Computed values

Sn$_3$C in R-3m, No. 166 was studied in r2SCAN, where its mean atomic volume equals 21 Å^3/atom.
TiIrBi in F-43m (on the lattice of TiCoBi) was studied in HSE06, where its computed smallest valence-to-conduction band gap at the same k-point equals 2.636 eV.
GaAl$_2$As$_3$ in I-4m2, No. 119 was studied in HSE06, where its computed smallest valence-to-conduction band gap at the same k-point equals 2.127 eV.
La6InSn3 in Pmm2 was studied in PBEsol, where its enthalpy of formation equals -0.6 eV per atom.
Within HSE06, CrCo$_2$In in I4/mmm, No. 139 (remark: doubtful) is found to have a mean atomic volume of 16 Å^3/atom.
Cu$_2$ZnSnSeS$_3$ in Cm, No. 8 was studied in MACE-MPA-0 (machine-learned potential), where its bulk elastic modulus equals 61 GPa.
PtNi2Si4 in R-3m (at 6 GPa) was studied in BLYP, where its mean density of states in a window of roughly ±0.2 eV centred on E$_F$ equals 0.289 states/eV per atom.
LaSc$_2$Cu in P4mm, No. 99 (lattice parameters set to LaY$_2$Cu values) was studied in r2SCAN+SOC, where its mean density of states in a window of roughly ±0.2 eV centred on E$_F$ equals 1.708 states/eV per atom and its Fermi velocity averaged over the Fermi surface equals 1.683 10⁵ m/s.